Calculated properties

r2SCAN gives Fe3CoSi4 (space group #146) a magnetization M of 0.40 μB/atom. PBE gives Sr3InO (space group #221) a magnetization M of 0.00 μB/atom.